Relaxed structures from a DFT study of interstitial O near the interface of SiO2 on Si(111)

They can include metastable forms and reference structures, such as a clean host or a free molecule. Learned potentials proposed many of the starting structures, and made any amorphous part.

A periodic cell (H6O85Si182), relaxed in r2SCAN:
273
Lattice="11.5491 0 0 0 13.3358 0 -0.2515 0.7446 30.4363" pbc="T T T"
Si 9.542 3.622 0.5
Si 7.623 0.202 0.626
Si 11.436 0.272 0.687
Si 1.956 3.439 0.72
Si 0.031 6.893 0.727
Si 3.754 6.933 0.743
Si 9.584 10.249 0.666
Si 1.854 10.268 0.717
Si 5.606 10.326 0.689
Si 3.784 0.38 0.772
Si 5.669 3.594 0.802
Si 7.615 6.847 0.841
Si 7.651 2.464 1.365
Si 11.451 2.504 1.411
Si 7.588 9.159 1.35
Si 1.85 12.514 1.427
Si 1.897 5.707 1.477
Si 9.61 5.794 1.463
Si 11.491 9.13 1.485
Si 3.752 9.15 1.528
Si 5.683 12.521 1.489
Si 9.54 12.462 1.472
Si 5.658 5.809 1.577
Si 3.818 2.492 1.741
Si 7.65 2.469 3.765
Si 11.469 2.49 3.798
Si 1.874 5.765 3.844
Si 9.587 5.793 3.825
Si 11.478 9.135 3.839
Si 7.616 9.15 3.755
Si 1.848 12.493 3.805
Si 5.696 12.495 3.847
Si 9.547 12.472 3.827
Si 5.684 5.812 3.91
Si 3.775 9.147 3.871
Si 3.792 2.481 4.033
Si 9.555 1.364 4.601
Si 7.643 4.689 4.595
Si 11.488 4.686 4.642
Si 1.85 8.006 4.614
Si 5.711 8.048 4.637
Si 9.535 8.031 4.592
Si 3.764 11.381 4.629
Si 7.62 11.357 4.603
Si 11.477 11.368 4.609
Si 1.821 1.359 4.651
Si 5.747 1.363 4.664
Si 3.777 4.711 4.729
Si 1.832 1.355 7.014
Si 5.732 1.357 7.013
Si 9.555 1.364 6.968
Si 7.643 4.697 6.96
Si 11.486 4.692 6.994
Si 1.857 8.016 6.972
Si 5.713 8.041 6.997
Si 9.547 8.031 6.97
Si 3.773 11.373 6.991
Si 7.632 11.357 6.968
Si 11.475 11.368 6.971
Si 3.781 4.703 7.059
Si 7.646 0.237 7.778
Si 11.455 0.243 7.797
Si 3.78 0.26 7.785
Si 1.846 3.58 7.801
Si 5.729 3.587 7.774
Si 9.554 3.585 7.76
Si 3.782 6.93 7.796
Si 7.629 6.915 7.778
Si 11.477 6.92 7.764
Si 1.84 10.242 7.75
Si 5.704 10.264 7.774
Si 9.554 10.254 7.771
Si 5.739 3.585 10.122
Si 9.557 3.591 10.113
Si -0.057 6.92 10.126
Si 3.784 6.916 10.15
Si 7.631 6.917 10.149
Si 1.835 10.235 10.106
Si 5.71 10.262 10.131
Si 9.559 10.26 10.142
Si 7.64 13.576 10.133
Si 3.782 0.258 10.154
Si 1.849 3.583 10.152
Si 11.452 13.581 10.162
Si -0.091 2.481 10.927
Si 3.803 2.506 10.902
Si 7.654 2.461 10.914
Si 1.858 5.801 10.947
Si 5.702 5.791 10.939
Si 9.571 5.813 10.905
Si -0.084 9.128 10.945
Si 3.771 9.149 10.883
Si 7.635 9.15 10.921
Si 1.84 12.451 10.888
Si 5.712 12.477 10.937
Si 9.529 12.472 10.985
Si 3.767 9.147 13.221
Si 1.834 12.435 13.234
Si -0.089 2.488 13.282
Si 3.819 2.532 13.25
Si 7.678 2.458 13.269
Si 1.864 5.796 13.32
Si 5.704 5.775 13.307
Si 9.593 5.82 13.257
Si -0.094 9.118 13.32
Si 7.64 9.152 13.282
Si 5.713 12.479 13.303
Si 9.506 12.485 13.368
Si 1.885 1.361 13.852
Si 5.723 1.396 14.03
Si 7.689 4.687 13.997
Si 5.693 8.031 13.958
Si 3.773 11.354 14.027
Si -0.071 4.697 14.124
Si 1.874 8.029 14.059
Si 9.514 8.005 14.138
Si -0.114 11.352 14.066
Si 9.573 1.386 14.194
Si 3.771 4.715 14.209
Si 7.588 11.334 14.192
Si 1.919 1.335 16.132
Si 7.732 4.698 16.323
Si 5.655 8.029 16.273
Si 5.729 1.415 16.37
Si 1.924 8.055 16.41
Si 11.394 11.279 16.417
Si 3.752 11.37 16.372
Si -0.024 4.776 16.502
Si 9.472 7.941 16.532
Si 9.608 1.162 16.602
Si 7.518 11.253 16.61
Si 3.773 4.701 16.656
Si 3.809 13.608 17.039
Si 1.811 10.275 17.101
Si 0.125 13.501 17.065
Si 1.8 3.431 17.19
Si 5.83 3.64 17.178
Si 7.42 6.822 17.175
Si -0.004 7.013 17.194
Si 7.544 13.529 17.18
Si 3.845 7.02 17.341
Si 5.525 10.127 17.285
Si 9.485 10.136 17.323
O 9.625 2.419 17.683
Si 9.611 4.063 17.686
H 3.766 13.631 18.519
O 0.593 13.693 18.646
O 6.875 6.496 18.727
O 1.697 10.352 18.732
O 1.537 2.932 18.757
O 6.13 3.874 18.793
O 7.345 13.786 18.802
O 4.099 7.442 18.944
O 5.224 9.843 18.903
O 9.542 9.901 18.97
Si 1.209 1.553 19.549
Si 0.154 6.941 19.525
Si 6.55 5.186 19.659
H 1.166 5.937 19.931
Si 4.517 8.73 19.88
Si 9.526 4.93 20.033
O 10.213 6.425 20.029
O 7.957 11.618 20.09
O 0.582 8.394 20.154
Si 1.626 9.644 20.173
Si 7.998 13.225 20.151
O 2.544 1.026 20.287
O 9.517 13.738 20.3
O 7.947 4.914 20.436
Si 8.899 10.341 20.388
O 3.136 9.225 20.564
O 0.116 1.846 20.69
O 5.306 5.383 20.684
O 7.986 9.214 21.095
O 5.518 8.493 21.153
O 1.132 10.764 21.217
O 10.232 4.151 21.264
Si 10.579 0.892 21.409
O 10.061 10.704 21.428
O 7.2 13.745 21.422
O 4.774 1.387 21.548
Si 3.175 1.441 21.706
Si -0.136 11.315 22.037
O 11.307 12.925 22.019
O 2.708 2.942 22.11
Si 6.688 9.179 22.066
Si 5.179 5.53 22.291
Si 6.044 0.886 22.398
O 9.923 1.858 22.54
O 1.374 6.91 22.609
O 6.288 10.664 22.582
Si 10.405 3.414 22.693
O 6.625 6.126 22.684
O 3.924 6.459 22.752
O 2.658 13.764 22.868
H 0.624 7.362 23
O 5.108 4.126 23.09
O 0.381 3.424 23.162
O 6.641 2.048 23.331
O 5.584 13.024 23.353
Si 1.943 3.389 23.474
O 7.034 8.448 23.491
Si 2.534 6.363 23.603
O 0.008 10.812 23.552
O 9.632 4.179 23.878
Si 6.036 11.584 23.887
O 2.389 4.818 24.012
Si 6.984 6.925 24.029
Si 6.01 3.284 24.132
Si 2.255 0.716 24.42
O 2.295 2.315 24.636
O 8.39 6.387 24.647
O 0.739 13.592 24.681
O 7.234 4.075 24.803
O 4.815 11.069 24.805
O 7.343 11.729 24.847
H 9.85 13.063 24.861
Si 8.657 4.806 24.982
O 2.395 7.129 25.033
Si 0.721 10.57 24.968
O 2.298 10.887 24.952
O 5.756 6.616 25.065
O 5.048 2.809 25.341
O 0.595 9.005 25.295
O 3.289 13.267 25.384
Si 3.541 11.677 25.592
Si 11.093 13.042 25.627
O 0.002 11.533 26.049
Si 1.483 7.925 26.103
Si 7.548 11.975 26.438
O 9.195 4.636 26.503
Si 5.715 6.24 26.647
O 7.538 13.547 26.807
Si 5.078 3.212 26.908
O 8.947 11.294 26.892
O 10.92 13.949 26.942
O 5.775 4.673 27.021
O 0.354 7.115 26.963
O 7.041 6.975 27.163
O 2.479 8.593 27.194
O 3.762 11.441 27.181
O 4.36 6.776 27.31
O 6.37 11.271 27.263
O 3.609 3.271 27.552
O 5.896 2.091 27.723
O 8.453 2.457 27.729
O 10.939 3.13 27.793
Si 9.436 3.72 27.826
O 10.632 9.359 27.785
Si 7.312 1.355 27.927
O 1.554 1.722 27.926
Si -0.048 1.63 28.038
Si 3.769 8.084 28.03
O 4.913 9.219 28.009
Si 5.025 10.829 27.996
O 9.473 7.034 28.085
Si 10.911 7.773 28.071
Si 9.309 10.257 28.077
O 8.065 9.219 28.215
Si 7.971 7.607 28.284
Si 2.681 2.6 28.679
O 9.222 4.445 29.271
O 7.369 0.74 29.42
O 11.058 1.055 29.48
O 0.018 7.605 29.53
O 3.377 7.712 29.539
O 9.462 11.081 29.455
O 5.071 11.339 29.519
O 3.521 1.558 29.606
O 1.986 3.789 29.561
O 7.277 7.219 29.673
H 1.624 10.961 29.661
H 5.244 4.365 29.758

A periodic cell (H12O171Si364), relaxed in HSE06:
547
Lattice="11.5491 13.3358 0 -11.5491 13.3358 0 -0.2515 0.7446 30.4363" pbc="T T T"
Si -2.004 3.618 0.564
Si -2.008 16.956 0.561
Si -0.11 0.281 0.705
Si 1.957 3.453 0.749
Si 0.024 6.9 0.734
Si 3.75 6.936 0.741
Si -5.949 10.334 0.694
Si -1.968 10.261 0.68
Si 1.848 10.279 0.737
Si 5.599 10.335 0.697
Si -3.946 13.545 0.656
Si 7.605 13.54 0.662
Si -0.11 13.621 0.704
Si 0.023 20.237 0.738
Si 3.753 20.27 0.745
Si -1.968 23.594 0.68
Si 1.848 23.613 0.737
Si -7.773 13.728 0.793
Si 3.774 13.729 0.796
Si 1.955 16.791 0.755
Si -5.875 16.936 0.835
Si 5.675 16.934 0.837
Si -3.932 6.855 0.858
Si -3.933 20.193 0.861
Si -0.087 2.505 1.448
Si -3.962 9.17 1.359
Si 7.586 9.171 1.361
Si -9.699 12.521 1.448
Si 1.847 12.523 1.45
Si -3.901 15.802 1.407
Si -0.09 15.845 1.449
Si 7.65 15.8 1.405
Si 1.895 5.72 1.485
Si -1.938 5.801 1.486
Si -0.06 9.137 1.494
Si -7.798 9.154 1.529
Si 3.75 9.155 1.53
Si -5.878 12.524 1.51
Si -2.011 12.476 1.476
Si 5.669 12.524 1.512
Si 9.54 12.472 1.48
Si -1.939 19.139 1.489
Si 1.894 19.058 1.49
Si -0.06 22.474 1.497
Si -5.89 19.156 1.586
Si 5.662 19.154 1.588
Si -7.728 15.839 1.762
Si 3.82 15.839 1.764
Si -0.077 2.49 3.824
Si -1.964 5.796 3.84
Si 1.871 5.772 3.848
Si -0.074 9.139 3.843
Si -3.933 9.157 3.758
Si 7.615 9.157 3.76
Si -9.702 12.496 3.82
Si -2.005 12.479 3.832
Si 1.845 12.497 3.82
Si 9.546 12.477 3.834
Si -3.903 15.806 3.793
Si -0.079 15.829 3.825
Si 7.647 15.803 3.792
Si -1.964 19.135 3.844
Si -0.074 22.475 3.846
Si -7.775 9.15 3.872
Si 3.772 9.15 3.873
Si -5.86 12.495 3.862
Si 5.688 12.494 3.864
Si 1.871 19.109 3.853
Si -5.867 19.156 3.916
Si 5.684 19.155 3.917
Si -7.758 15.821 4.05
Si 3.791 15.821 4.052
Si -3.907 4.693 4.6
Si -0.058 4.691 4.649
Si -2.014 8.035 4.593
Si 1.85 8.011 4.613
Si -5.835 8.057 4.635
Si 5.712 8.057 4.636
Si -7.787 11.381 4.638
Si -3.929 11.362 4.606
Si -0.074 11.371 4.61
Si 3.76 11.381 4.638
Si 7.62 11.362 4.607
Si -1.992 14.703 4.615
Si 9.558 14.701 4.614
Si -3.908 18.032 4.602
Si 1.851 21.349 4.615
Si -2.015 21.374 4.597
Si -0.072 24.706 4.612
Si 3.778 4.719 4.728
Si -9.723 14.696 4.665
Si -5.805 14.7 4.676
Si 1.825 14.699 4.665
Si 5.745 14.699 4.676
Si -0.059 18.03 4.653
Si 3.778 18.055 4.73
Si -3.908 4.699 6.958
Si -0.062 4.695 6.995
Si -5.835 8.049 6.989
Si -2.004 8.03 6.963
Si 1.853 8.021 6.965
Si 5.712 8.05 6.99
Si -7.779 11.374 6.997
Si -3.92 11.358 6.968
Si -0.078 11.369 6.967
Si 3.768 11.374 6.996
Si 7.63 11.358 6.968
Si -9.715 14.691 7.019
Si -5.821 14.694 7.018
Si -1.995 14.702 6.975
Si 1.833 14.694 7.02
Si 5.728 14.692 7.017
Si 9.554 14.699 6.974
Si -3.909 18.039 6.961
Si -0.063 18.036 6.999
Si -2.005 21.372 6.969
Si 1.855 21.36 6.968
Si -0.076 24.704 6.969
Si 3.78 4.71 7.053
Si 3.78 18.046 7.054
Si 1.838 10.243 7.747
Si -0.09 0.242 7.789
Si -1.994 3.587 7.754
Si 1.852 3.583 7.792
Si -3.921 6.918 7.767
Si -0.07 6.923 7.757
Si 3.784 6.939 7.777
Si -1.994 10.249 7.757
Si -5.845 10.268 7.775
Si 5.703 10.269 7.773
Si -7.768 13.596 7.788
Si -3.903 13.573 7.772
Si -0.091 13.579 7.789
Si 3.78 13.596 7.786
Si 7.645 13.572 7.773
Si -5.822 16.928 7.764
Si -1.995 16.927 7.755
Si 1.85 16.923 7.794
Si 5.727 16.925 7.762
Si -3.922 20.26 7.772
Si -0.07 20.267 7.76
Si 3.785 20.276 7.777
Si -1.994 23.592 7.767
Si 1.84 23.582 7.752
Si -1.993 3.591 10.101
Si 1.856 3.584 10.136
Si -3.922 6.916 10.13
Si -0.056 6.918 10.115
Si 3.784 6.926 10.121
Si -1.992 10.245 10.119
Si 1.831 10.233 10.098
Si -5.844 10.262 10.132
Si 5.706 10.265 10.129
Si -3.912 13.573 10.121
Si -0.095 13.578 10.145
Si 3.779 13.595 10.15
Si 7.636 13.571 10.122
Si 11.455 13.575 10.145
Si -5.815 16.926 10.106
Si -1.995 16.933 10.103
Si 1.853 16.928 10.138
Si 5.734 16.921 10.104
Si -3.922 20.264 10.137
Si -0.057 20.269 10.118
Si 3.787 20.264 10.12
Si -1.991 23.597 10.133
Si 1.833 23.574 10.105
Si -7.768 13.595 10.153
Si -0.083 2.475 10.889
Si -1.98 5.816 10.884
Si 1.872 5.805 10.915
Si -7.782 9.15 10.882
Si -3.914 9.145 10.905
Si -0.083 9.124 10.935
Si 3.769 9.151 10.874
Si 1.841 12.45 10.875
Si -9.706 12.455 10.884
Si -5.835 12.48 10.929
Si -2.016 12.455 10.941
Si 5.711 12.48 10.93
Si -7.742 15.844 10.893
Si -3.899 15.798 10.887
Si -0.085 15.818 10.893
Si 3.803 15.844 10.888
Si 7.65 15.794 10.885
Si -5.852 19.137 10.911
Si 5.696 19.13 10.906
Si -1.979 19.161 10.882
Si 1.87 19.154 10.913
Si -3.913 22.495 10.915
Si -0.082 22.474 10.947
Si 9.533 12.472 10.963
Si -0.077 2.478 13.231
Si -1.962 5.818 13.231
Si 3.764 9.145 13.211
Si -9.715 12.44 13.228
Si 1.833 12.429 13.217
Si -3.884 15.792 13.234
Si -0.079 15.821 13.235
Si 7.664 15.789 13.231
Si -7.725 15.871 13.239
Si 3.817 15.872 13.233
Si -1.96 19.172 13.227
Si 3.757 22.48 13.221
Si 1.891 5.799 13.278
Si -3.912 9.137 13.262
Si -0.096 9.106 13.309
Si -2.041 12.449 13.305
Si -5.837 12.482 13.291
Si 5.707 12.484 13.293
Si 9.507 12.483 13.335
Si -5.855 19.123 13.269
Si 5.687 19.114 13.264
Si 1.883 19.155 13.274
Si -3.909 22.501 13.275
Si -0.096 22.468 13.325
Si -9.656 14.702 13.843
Si 1.888 14.693 13.823
Si -5.861 8.024 13.936
Si 5.698 8.039 13.941
Si -3.873 18.033 13.929
Si 7.667 18.021 13.932
Si -0.045 4.694 14.024
Si 1.875 8.018 14.046
Si -0.111 11.343 14.046
Si -7.772 11.355 14.01
Si 3.773 11.351 14.013
Si -5.825 14.734 14.027
Si 5.718 14.735 14.02
Si -0.046 18.051 14.025
Si -2.034 7.997 14.129
Si -1.973 14.684 14.075
Si 9.576 14.719 14.114
Si -2.033 21.351 14.127
Si 1.863 21.37 14.075
Si -0.114 24.707 14.07
Si -3.958 11.323 14.153
Si 7.591 11.353 14.179
Si -7.761 18.052 14.2
Si 3.769 18.056 14.185
Si -9.611 14.678 16.126
Si 1.92 14.666 16.101
Si -5.886 7.989 16.249
Si 7.693 17.979 16.246
Si -3.871 18.077 16.237
Si 5.669 8.075 16.256
Si -7.787 11.357 16.35
Si -0.007 4.7 16.371
Si 1.899 7.987 16.398
Si -0.147 11.254 16.397
Si 3.731 11.352 16.356
Si -1.945 14.406 16.431
Si -5.806 14.746 16.372
Si 5.715 14.746 16.362
Si 0.034 18.135 16.367
Si 1.874 21.409 16.438
Si -0.172 24.707 16.427
Si -2.074 7.913 16.526
Si 9.605 14.746 16.506
Si -2.075 21.303 16.52
Si -4.029 11.217 16.56
Si 7.542 11.338 16.596
Si 3.762 18.055 16.634
Si -7.738 18.047 16.657
Si 0.129 13.486 17.022
Si -7.731 13.594 17.026
Si 3.794 13.591 17.018
Si -4.11 6.771 17.15
Si 1.799 10.215 17.074
Si -3.988 13.483 17.117
Si -11.479 13.63 17.06
Si 1.804 16.772 17.137
Si -4.121 20.189 17.147
Si 1.793 23.659 17.093
Si 1.834 3.446 17.157
Si -1.925 3.679 17.237
Si -0.032 6.911 17.173
Si -6.007 10.097 17.24
Si 7.611 13.643 17.163
Si -5.686 16.981 17.198
Si 5.799 16.974 17.159
Si -0.042 20.323 17.233
Si 3.87 7.037 17.316
Si -2.062 10.123 17.303
Si 5.546 10.179 17.269
Si -1.912 17.35 17.341
Si 3.827 20.375 17.325
Si -2.064 23.514 17.299
O -1.967 15.738 17.385
H -7.794 13.614 18.506
H 3.731 13.625 18.497
O -11.019 13.804 18.642
O 0.541 13.753 18.606
O 1.526 2.995 18.731
O -4.65 6.461 18.702
O 1.672 10.293 18.703
O -4.129 13.768 18.734
O 1.515 16.302 18.704
O -4.635 19.85 18.702
O 1.729 23.758 18.724
O 7.419 13.848 18.787
O -5.312 17.249 18.796
O 6.139 17.21 18.766
O -1.815 3.928 18.873
O 4.136 7.467 18.911
O -6.269 9.829 18.864
O 5.235 9.873 18.881
O -1.751 17.786 18.898
O 4.121 20.79 18.923
O -2.024 23.284 18.942
O -2.022 9.955 18.953
Si 0.172 6.841 19.507
Si 1.168 14.94 19.511
Si -10.363 14.973 19.55
Si 0.153 20.305 19.595
Si 6.559 18.507 19.652
Si -4.965 18.576 19.674
H 1.209 5.861 19.899
Si -6.986 8.738 19.851
Si 4.539 8.752 19.854
O -1.296 6.296 20.033
H 1.16 19.283 19.96
O 0.607 8.307 20.109
Si 1.62 9.584 20.142
O -3.608 11.646 20.131
O 8.005 11.686 20.114
Si -3.545 13.254 20.129
O 0.662 21.768 20.109
Si -2.023 4.845 20.205
Si 8.023 13.291 20.159
Si 1.685 23.024 20.151
O -2.032 13.754 20.315
O 9.524 13.83 20.345
O -9.025 14.428 20.269
O 2.498 14.407 20.259
Si -2.02 18.451 20.34
O -1.289 19.911 20.298
Si -2.651 10.374 20.383
Si -2.626 23.722 20.376
O -3.616 4.919 20.458
O 3.144 9.214 20.531
O 3.197 22.609 20.525
O -3.619 18.418 20.556
O 0.12 1.918 20.723
O 0.079 15.244 20.656
O -6.244 18.74 20.668
O 5.314 18.704 20.681
O -5.993 8.488 21.127
O 5.543 8.521 21.127
O -3.536 9.221 21.078
O -3.544 22.6 21.077
O 1.113 10.7 21.183
O 1.188 24.114 21.223
O -4.378 13.843 21.343
O -1.489 10.735 21.42
O 7.175 13.81 21.392
Si -0.955 14.249 21.397
Si 10.617 14.261 21.442
O -1.434 24.044 21.391
O -1.401 4.194 21.525
O -6.804 14.731 21.544
O 4.738 14.716 21.527
O -1.387 17.626 21.554
Si -8.398 14.801 21.701
Si 3.141 14.792 21.68
O -0.188 12.938 21.95
Si -0.118 11.325 22.003
Si -0.094 24.661 22.017
O -0.199 26.269 21.977
Si -4.824 9.151 22.056
Si 6.718 9.179 22.055
O -8.848 16.296 22.137
O 2.696 16.294 22.103
Si 5.18 18.85 22.288
Si -6.381 18.862 22.279
Si -5.524 14.225 22.369
Si 6.006 14.221 22.381
O 1.355 6.816 22.601
O -5.23 10.615 22.611
O 6.306 10.639 22.614
O -1.606 15.177 22.562
O 9.989 15.153 22.643
O 1.394 20.259 22.597
O -4.921 6.088 22.691
O -4.947 19.454 22.695
O 3.912 6.448 22.753
O 2.631 13.779 22.844
O 3.933 19.787 22.758
Si -1.124 3.372 22.871
O -8.914 13.777 22.852
Si -1.14 16.715 22.85
H 0.579 7.229 22.98
H 0.629 20.684 22.985
O -6.443 17.451 23.064
O 5.091 17.453 23.096
O 0.4 16.697 23.236
O 0.415 3.43 23.257
O -5.944 12.979 23.273
O 5.572 12.991 23.3
O -4.959 15.354 23.358
O 6.574 15.358 23.358
Si 1.979 3.39 23.527
O -4.447 8.397 23.458
O 0.034 10.854 23.527
Si 1.967 16.722 23.49
O -4.446 21.754 23.453
O 0.028 24.166 23.536
Si 2.53 6.345 23.612
Si 2.538 19.705 23.6
Si -5.5 11.57 23.88
Si 6.035 11.581 23.892
Si -4.535 6.889 24.023
O 2.38 18.164 24.01
Si -4.54 20.246 24.022
O -1.859 4.043 24.125
O 2.436 4.811 24.073
Si -5.567 16.617 24.131
Si 5.979 16.614 24.149
O -1.863 17.361 24.128
Si -9.283 14.045 24.413
Si 2.271 14.06 24.405
O 2.365 15.652 24.634
O -3.144 19.669 24.636
O -3.141 6.329 24.652
O -10.797 13.6 24.69
O 0.753 13.629 24.689
O -9.207 15.634 24.659
O -6.727 11.066 24.793
O 4.816 11.066 24.808
O -4.338 17.402 24.791
O 7.218 17.391 24.801
O -4.215 11.755 24.861
O 7.327 11.764 24.866
H -1.692 13.131 24.88
H 9.857 13.102 24.89
O 2.357 7.153 25.013
Si 0.718 10.596 24.952
O 2.297 10.893 24.961
O 2.375 20.469 25.029
Si 0.725 23.913 24.957
O 2.303 24.217 24.955
Si -2.916 4.764 25.073
Si -2.92 18.103 25.064
O -5.763 19.988 25.072
O 5.787 19.962 25.068
O 0.577 9.035 25.291
O 0.591 22.351 25.29
O -8.24 13.252 25.354
O 3.306 13.264 25.353
O -6.529 16.188 25.354
O 5.029 16.18 25.379
Si -7.999 11.669 25.582
Si 3.543 11.681 25.589
Si -0.441 13.081 25.634
Si -0.439 26.393 25.64
O -0.006 11.56 26.025
O 0.003 24.874 26.035
Si 1.458 7.947 26.093
Si 1.469 21.267 26.1
Si -4.016 11.979 26.455
Si 7.531 11.983 26.459
O -2.466 4.64 26.621
O -2.474 17.983 26.614
Si -5.83 19.613 26.649
Si 5.724 19.608 26.651
O -4.04 13.542 26.848
O -2.616 11.304 26.909
O 8.931 11.304 26.91
O 7.509 13.546 26.852
Si -6.469 16.589 26.919
Si 5.088 16.589 26.939
O 0.331 7.143 26.957
O 10.965 13.95 26.966
O -0.588 13.966 26.964
O -5.773 18.048 27.022
O 5.791 18.046 27.037
O 0.337 20.47 26.965
O -4.521 7.031 27.178
O 2.457 8.593 27.192
O -7.784 11.451 27.173
O 3.76 11.468 27.181
O -4.519 20.353 27.185
O 2.463 21.921 27.198
O 4.352 6.805 27.29
O -5.189 11.254 27.263
O 6.358 11.261 27.269
O 4.356 20.134 27.291
O -7.921 16.646 27.596
O 3.634 16.655 27.61
O -5.634 15.47 27.714
O 5.917 15.471 27.741
O -0.618 3.141 27.8
O -0.925 9.378 27.801
O -3.069 15.748 27.811
O 8.483 15.744 27.823
O -0.623 16.49 27.8
O -0.926 22.71 27.796
Si -2.128 3.703 27.898
O -9.983 15.106 27.939
O 1.563 15.122 27.933
Si -2.136 17.046 27.892
Si 3.747 8.093 28.028
O -6.668 9.231 28.027
O 4.874 9.239 28.02
Si -6.535 10.835 28.003
Si 5.009 10.843 28.006
Si -4.253 14.691 27.962
Si 7.299 14.688 27.973
Si 3.754 21.421 28.033
Si -0.031 1.652 28.053
O -2.086 7.056 28.092
Si -0.649 7.792 28.078
Si -2.245 10.276 28.097
Si -0.033 15.002 28.051
O -2.083 20.388 28.096
Si -0.647 21.125 28.08
Si -2.246 23.607 28.094
O -3.484 22.572 28.248
Si -3.58 7.631 28.304
O -3.483 9.24 28.257
Si -3.578 20.963 28.305
Si -8.859 15.968 28.708
Si 2.687 15.974 28.712
O -2.315 4.424 29.34
O -2.328 17.761 29.338
O -0.46 1.083 29.5
O 0.001 7.615 29.538
O 3.373 7.706 29.538
O -2.082 11.099 29.472
O -6.479 11.346 29.524
O 5.066 11.347 29.528
O -4.247 14.083 29.455
O 7.31 14.07 29.462
O -0.457 14.429 29.499
O 0.001 20.955 29.541
O 3.379 21.032 29.541
O -2.083 24.426 29.472
O 1.993 3.812 29.594
O -8.037 14.912 29.632
O 3.503 14.912 29.634
O 1.99 17.153 29.599
O -4.26 7.228 29.693
H 1.615 10.984 29.682
O -4.257 20.566 29.697
H 1.614 24.317 29.682
H -6.284 17.693 29.791
H 5.264 17.694 29.793
